Ir2Co (space group C2/m), (100) surface, 18.6 Å film; hybrid DFT (HSE06); net magnetization: 1.00 μ_B/atom
Sr<sub>2</sub>AgAuO<sub>4</sub> (space group C2/m, no. 12), neutral O self-interstitial, simulation box of 24 atoms; B3LYP; calculated energy of the lowest unoccupied state relative to the highest occupied state: 1.150 eV